Simulation summary

CrFeB2 (Amm2, orthorhombic) | PBEsol+SOC | net magnetic moment μ: 0.5 Bohr magnetons per atom
MnCo4Ga3 (R-3m, rhombohedral), (0001) biaxial strain, ε = -2.4% | r²SCAN+rVV10 | net magnetic moment μ: 0.7 Bohr magnetons per atom
RhPtNi2Cu4 (Fmm2, orthorhombic) | r²SCAN-L | net magnetic moment μ: 0.2 Bohr magnetons per atom
VH4O2Cl2 (C2/m) | r2SCAN (remark: not the ground state) | net magnetic moment μ: 0.3 Bohr magnetons per atom
Co9CuPd2 (Immm, orthorhombic) | PBEsol | net magnetic moment μ: 1.3 Bohr magnetons per atom
NiIr3 (Pm-3m, cubic) | PBEsol (remark: doubtful) | net magnetic moment μ: 0.4 Bohr magnetons per atom
MnCo5P (P4/mmm) | PBEsol+SOC | net magnetic moment μ: 0.3 Bohr magnetons per atom
MnRhPtAl (F-43m, cubic) | WC | net magnetic moment μ: 1.1 Bohr magnetons per atom
CsOsF6 (R-3, rhombohedral), +1.5% uniaxial strain parallel to [1-100] | PBEsol | net magnetic moment μ: 0.4 Bohr magnetons per atom
CoPt7 (Fm-3m, cubic) | PBEsol+SOC (remark: doubtful) | net magnetic moment μ: 0.5 Bohr magnetons per atom
InVO2 (R-3m, rhombohedral), sheared by +4.5% between the [0001] and [1-100] axes | PBEsol+SOC | net magnetic moment μ: 0.4 Bohr magnetons per atom
MnCo4Al2In (Pmmm, orthorhombic) | HSE06 | net magnetic moment μ: 1.2 Bohr magnetons per atom
HfVSi2O7 (C2, monoclinic), 4.5 GPa | WC | net magnetic moment μ: 0.3 Bohr magnetons per atom
ZrCoNiSi2 (I-4m2), -1% uniaxial strain along [001] | AM05 | net magnetic moment μ: 0.1 Bohr magnetons per atom
FeTaO4 (I-4m2, tetragonal), (001) biaxial strain, ε = -1.2% | r²SCAN0 | net magnetic moment μ: 0.0 Bohr magnetons per atom
orthorhombic CuGeO3, (001)-plane biaxial strain: +1%, cell clamped out of plane | HSE06+D3(BJ) (remark: not the ground state) | net magnetic moment μ: 0.2 Bohr magnetons per atom